First-principles data

Within ωB97M-V//r2SCAN+rVV10, the etch step (*O)3Si(OH) + COF2(g) → (*O)3SiF + COF(OH)(g) (COF2 replacing OH) on amorphous SiO2 with a surface OH concentration of 4.1 × 10¹⁴ cm⁻² (at a site where one Si atom starts bonded to O at 1.59, O at 1.61, O at 1.64, O at 1.65 Å, 1.45 nm² cell) (remark: not checked against measurements; one patch of a glass that a learned potential made; one site of one small amorphous model; the surface is metastable, as it has a lower form) is found to have an adsorption energy before reaction (negative if bound) of -0.47 eV, a reaction energy (from the separated reactants to the separated products) of -0.71 eV, a reaction energy (from the separated reactants to the adsorbed products, before desorption) of -1.08 eV and a desorption energy of the gaseous product of 0.37 eV.
The reaction PH3(g) + H* → PH2* + H2(g) (exchange with a surface group; the two bonds swap partners) at a surface Si atom on H-terminated Si(001)-(2×1) under −1.5% biaxial strain (2.29 nm² cell) was studied in ωB97M-V//r2SCAN+rVV10 with a CCSD(T) cluster correction (remark: not checked against measurements), where its adsorption energy before reaction (negative if bound) equals -0.25 eV, its reaction energy (from the separated reactants to the separated products) equals -0.24 eV, its reaction energy (from the separated reactants to the adsorbed products, before desorption) equals -0.29 eV and its desorption energy of the gaseous product equals 0.04 eV.